Ba3In2Sn3 (Cmcm) by hybrid DFT (HSE06) → near-Fermi-level density of states (DOS, window half-width ≈ 0.4 eV) 0.270 states/eV per atom, isotropic shear modulus μ (Hill approximation) 20.20 GPa, modulus of elasticity (Hill average) 49.85 GPa, Poisson's ratio ν<sub>H</sub> in the Hill approximation 0.234
AlZr<sub>4</sub>C<sub>2</sub>Sb (No. 187), neutral antimony vacancy defect, 32-site supercell, all Δμ = 0 relative to the elemental phases by PET-MAD-S 1.6 (machine-learned potential) → formation energy E<sub>f</sub> 2.10 eV
SiGeS4 (P21) by PBEsol+D3(BJ) → m<sub>h</sub>* (harmonic average over directions) 1.486 m_e
magnesium orthosilicate (No. 164), beryllium replacing silicon, on 1 of 6 sublattice sites by r2SCAN-L → total spin magnetic moment of the cell 2 μB, maximum site-projected spin moment 0.433 μB
PdRh<sub>2</sub> (No. 164), gold replacing palladium, on 1 of 9 sublattice sites by MACE-MPA-0 (machine-learned potential) → substitutional energy 0.20 eV
Sc2CoSiGe (C2/m), (010) surface, 7.8 Å film by r2SCAN+rVV10 → work function Φ 4.20 eV
AlGa<sub>4</sub>InP<sub>6</sub> (No. 5), cadmium replacing indium, on 1 of 4 sublattice sites by DFT (PBEsol) → computed largest spacing between adjacent energy levels near the Fermi level 1.400 eV, computed HOMO-LUMO energy gap ΔE<sub>HL</sub> 0.000 eV
HgFr<sub>2</sub>F<sub>6</sub> (No. 225), neutral fluorine vacancy defect, simulation box of 36 atoms by DFT (r2SCAN) → mean radial shift ⟨Δr⟩ of the defect's first neighbours (negative if inward) -0.156 angstrom, displacement d<sub>max</sub> of the most displaced host atom 0.297 angstrom